Calculated properties

r2SCAN predicts that HfNiCu₂ (No. 59) has a formation energy of -0.3 eV per atom.